Computed values

Compound  Symmetry  System  Functional  Remark  Result
HfCl<sub>4</sub> adsorbed on bare bixbyite-structured In<sub>2</sub>O<sub>3</sub>(111)  -  molecular adsorption, coverage 0.56 nm⁻²  r²SCAN+rVV10  partly dissociated, with a bond stretched by over 18%; at best metastable, as a reacted form is lower in r2SCAN+rVV10  deformation energy of the surface 0.96 eV; deformation energy of the adsorbate 2.71 eV; interaction energy of the deformed adsorbate and surface -6.53 eV; nonlocal dispersion term of the adsorption energy -0.49 eV; zero-point energy change on adsorption 0.01 eV; highest harmonic wavenumber of the adsorbate 377 cm-1
isolated system of one neutral germanium atom and one neutral ruthenium atom  -  most stable electronic state found within the spin-unrestricted approach  scalar-relativistic LDA  unlike r2SCAN's  net number of unpaired spins (0.3 Å apart) 2; net number of unpaired spins (0.5 Å apart) 0.00; net number of unpaired spins (1.5 Å apart) 0.00; net number of unpaired spins (1.6 Å apart) 0.00
gaseous NbCl5  -  name: niobium pentachloride  ωB97M-V//ωB97X-D3(BJ)  -  change in the cation's energy on relaxing from the neutral's geometry -1.14 eV; change in the anion's energy on relaxing from the neutral's geometry -0.35 eV
polar orthorhombic (Pca21) Hf<sub>0.5</sub>Zr<sub>0.5</sub>O<sub>2</sub> with Ga on 6.25% of the cation sites and compensating vacancies on 1.56% of the O sites  -  (111) layer under equibiaxial strain of -1%, one Hf<sub>15</sub>Zr<sub>15</sub>Ga<sub>2</sub>O<sub>63</sub> special quasi-random cell, domain-wall-free switching with interchange of spacer and polar sublayers  r²SCAN+rVV10  this method missed its lab check; real films switch at far lower fields  intrinsic coercive field from the path's steepest slope (forward) 6.5 MV/cm; intrinsic coercive field from the path's steepest slope (backward) 5.9 MV/cm
one Y atom on free-standing monolayer 1H-MoSe2 with one Mo vacancy  -  -  r²SCAN+rVV10  this method missed its lab check  binding energy (at its deepest site, against the free atom, positive if bound) 10.31 eV; energy relative to the free atom (at the transition state for passing through) -6.25 eV; energy relative to bulk Y (at its deepest site) -5.97 eV; energy relative to bulk Y (at the transition state for passing through) -1.91 eV; energy relative to an adatom on the pristine sheet (at its deepest site) -8.15 eV; energy relative to an adatom on the pristine sheet (at the transition state for passing through) -4.09 eV
the reaction CpH* → (Cp)* + H* on Co/Si-terminated CoSi2(110)  -  -  optB88-vdW//rev-vdW-DF2  not checked against measurements  reaction energy (each species adsorbed separately) 0.21 eV
(Ga, F) co-substituted perovskite CaTiO<sub>3</sub> (1 Ga on Ti sites and 1 F on O sites per 8 formula units)  -  space group P1, fully optimized lattice, most stable atomic arrangement found  r²SCAN+rVV10  not checked against measurements  mean bond length of Ca 2.457 Å; shortest bond of Ca 2.305 Å; effective coordination number of Ca 7.6; largest displacement of Ca from its ideal site 0.29 Å; mean bond length of Ti 1.950 Å; shortest bond of Ti 1.803 Å
monoclinic zirconium(IV) oxide  P2<sub>1</sub>/c  Li<sub>i</sub> defect  r²SCAN  this charge state isn't settled  Bader charge of the Li atom (defect charge +1) 0.87 e; Bader charge of the Li atom (defect charge -1) 0.85 e
wurtzite AlN with Zn on 8.33% of the cation sites and Hf on 8.33% of the cation sites  -  (0001) film at -1% biaxial strain, one quasi-random Al40Zn4Hf4N48 cell, single domain  GGA-PBEsol  the same calculation in r2SCAN+rVV10 missed its lab check  piezoelectric constant d33,f of a clamped film (along its normal) 5.13 pm/V
dissociative ionization of gaseous CF<sub>3</sub>CH<sub>2</sub>I into CF<sub>3</sub>CH<sub>2</sub> + I⁺ + 2 e⁻ by electron impact  -  parent molecule: 1,1,1-trifluoro-2-iodoethane  ωB97M-V//ωB97X-D3(BJ)  -  thermochemical threshold energy at 0 K 12.59 eV
proton bound to O at the 180° domain wall on (11-20) in R3c LiTaO3  -  Y-wall, charge state +1, defect site (0.25, 0.625, 0.875) in rhombohedral coordinates of the non-polar reference structure, 81 Å² wall area per defect  r²SCAN on r²SCAN+rVV10 geometries  not checked against measurements; uncorrected for its images' field, which can attract the wall  size of its energy difference between the two domains 0.006 eV
the reaction SiH2OC(CF3)(CHC(CF3)(O))* → hfac* + SiH2* on Ir(111)  -  hfac: hexafluoroacetylacetonate  optB88-vdW//rev-vdW-DF2  not checked against measurements; a pose with a barely broken bond is lower  reaction energy (each species adsorbed separately) 0.30 eV
Ni substituting for Mo at the (112)[1-10] symmetric tilt grain boundary in C11b MoSi2  -  one solute atom per 0.82 nm²  r²SCAN  not checked against measurements  Rice-Wang change in the work of separation per solute atom (negative if embrittling) (solute at its most stable site on either fracture surface) -1.69 eV; change in the work of separation per area (solute at its most stable site on either fracture surface) -0.33 J/m²; free-surface segregation energy from a substitutional site in bulk MoSi2 (negative if bound) (solute at its most stable site on either fracture surface) -2.43 eV
amorphous InGaZnO<sub>4</sub> (a-InGaZnO<sub>4</sub>)  -  In atom (bonded to 6 O; 3.64 Å from the defect) at interstitial H (charge -1; as H on metal; nearest metals Zn at 1.6 Å, Zn at 1.8 Å, In at 2.7 Å, In at 2.7 Å and Zn at 3.2 Å)  r²SCAN  not checked against measurements; a learned potential made the glass; usually not the lowest form at this charge; includes a lasting rearrangement of the glass; without the cell's charged background, about 0.2 eV higher per unit of positive charge; with the core hole its sign may differ  initial-state In 1s binding-energy shift (relative to its element's mean in the defect-free film) -0.14 eV; initial-state In 1s binding-energy shift (relative to the same atom without the defect) -0.14 eV
cubic rocksalt (B1) AlN with 16.7% ytterbium substitution on the cation sublattice  -  fully relaxed Al<sub>40</sub>Yb<sub>8</sub>N<sub>48</sub> supercell, one special quasi-random structure  GGA-PBEsol  the same calculation in r2SCAN+rVV10 missed its lab check  energy relative to the wurtzite phase 235.7 meV per formula unit
non-crystalline MgSiO<sub>3</sub>  -  reaction Mg-O + HF → Mg-F + H-O of one molecule with one Mg-O bond, at one 2.02 Å bond picked for a low product, with the attacked Mg bonded to 5 O, and the leaving O to 1 Si and 2 Mg at angles of 91° and 137° to the bond  rev-vdW-DF2 on r²SCAN+rVV10 geometries  barely checked against measurements; a learned potential made the glass; other bonds change too; probably about 0.2 eV too low, to judge by coupled cluster on molecules; the search is unsure in glasses with a metal; a higher saddle may lie on the way; counted from a lower form of the glass  transition-state energy (relative to the free gas and the empty glass) -0.02 eV